Simulation summary

amorphous multicomponent oxide with In, Ga and Zn cations in a mole ratio of 3:2:1, O atom (bonded to 1 In and 2 Ga; 2.94 Å from the defect) at an O vacancy (charge +2; the missing O was bonded to 4 In; nearest metals In at 2.4 Å, In at 2.4 Å, In at 2.6 Å, In at 2.7 Å and Ga at 3.3 Å) by HSE06 on r2SCAN geometries (remark: such values missed their lab check; a learned potential made the glass; includes a lasting rearrangement of the glass) -> NQCC C_Q for ¹⁷O 5.89 MHz
O vacancy near the interface of monoclinic ZrO2 with its (001) face on amorphous SiO2, 6.2 Å into the amorphous SiO2 from interface 2, at a site bonded to 2 Si by HISS (remark: one site in one model; includes a wider rearrangement of the stack; not converged with the cell's size; the same calculation in HSE06 missed its lab check) -> disproportionation energy U_eff for 2 D^q → D^(q+1) + D^(q−1), q = +1 -1.00 eV
gas-phase protolysis SiH(N(CH3)2)3 + HI → SiHI(N(CH3)2)2 + HN(CH3)2 by ωB97M-V//ωB97X-D3(BJ) (remark: this method missed its lab check on activation energies) -> enthalpy of the singlet transition state for step 2 of 2 relative to the separated reactants at 298 K -16.2 kJ mol⁻¹
molybdenum monocarbide in P-6m2, no. 187, vacancy-mediated Os diffusion, on C's site, paired with a vacancy of C by RPBE on r2SCAN geometries (remark: not checked against measurements; activation energies built on it missed their lab check) -> migration barrier within the (001) plane 2.93 eV, Em (3D), upper bound 4.17 eV, highest saddle-point energy for solute jumps, relative to the most stable solute–vacancy pair 2.93 eV
tantalum heminitride in P-3m1, no. 164, suspended 0.47 nm diameter [2-1-10]-oriented nanowire, 4 atoms per repeat, as Ta2N2 by PBEsol on rescaled r2SCAN geometries -> smearing-broadened DOS(EF) for an in-gap Fermi level 0.918 states/(eV atom)
oxidative attack of aqueous ClO⁻ on the Si–H bond of SiH3-H, 3 further explicit waters, etchant at 1 mol/L, multistep oxidation by ωB97M-V/SMD//B3LYP-D4 (remark: this method missed its lab check; no saddle was found, so a constrained structure stands in for it) -> free energy of the Si–O bond-forming transition state TS1 relative to the isolated reactants at 25 °C 57.7 kJ mol⁻¹
the reaction (CH3)2NNH2* → N(CH3)2* + NH2* on Mo(110) precovered with 5.3 Br per nm², 1.12 nm² cell by RPBE//rev-vdW-DF2 (remark: the layer rearranges into a higher form than its reference, and a lower one may exist; the reactant is unbound in this method, so this means little) -> forward barrier Ea,fwd, referenced to the adsorbed reactant 0.50 eV
substitutional Sc at the Co site 0.9 Å below the Co/Si-terminated CoSi(100) surface, Sc relaxes off the site by r2SCAN+rVV10 on rescaled rev-vdW-DF2 geometries (remark: the same calculation in rev-vdW-DF2 missed its lab check on pure metals; the slab may have a lower magnetic state; the clean slab may be magnetic) -> substitution energy ΔE_sub (Sc source: solid Sc, Co sink: bulk ferromagnetic Co) -0.49 eV
clean InP(110), band of the P-Si stretch of Si bonded to three C and P (one mode per cell) at the reacting site after the step SiMe3(NMe2) → SiMe3* + NMe2*, 1.5 nm² cell by rev-vdW-DF2 (remark: the product may have lower forms) -> average length of the stretching bonds 2.287 Å
single Zr atom on S-deficient freestanding monolayer 1T-PtS2, one S atom removed from the top surface by r2SCAN+rVV10 (remark: not checked against measurements; assumes that the spin changes freely; at its deepest site the atom has taken the place of one Pt, which it pushed off; a lower state that displaces an atom of the sheet isn't counted) -> barrier to cross the sheet from its most stable binding site 3.31 eV
a-SiO2 surface with an areal OH density of 4.1 × 10¹⁴ cm⁻², reaction O-H* + O-B(NMe2)2* → (O)2B(NMe2)* + HNMe2 (later ligand exchange; following O-H* + B(NMe2)3 → O-B(NMe2)2* + HNMe2; the grafted B is bonded to one O of the surface), 1.45 nm² cell by HSE06-D3(BJ)//r2SCAN+rVV10 (remark: one patch of a glass that a learned potential made) -> slab LUMO energy relative to vacuum after the reaction step (any gaseous product removed) -1.66 eV
bixbyite indium sesquioxide, As dopant on an O site (As_O), charge +2, spin 1/2, about C1 symmetry, nucleus: In with 6 O at 2.10 to 2.24 Å, 3.27 Å from the atom with the most spin by PBEsol on HSE06 geometries (remark: this charge is never the stable one) -> quadrupolar coupling constant CQ of ¹¹⁵In 169 MHz, atomic spin population (Voronoi partitioning) 0.003 electrons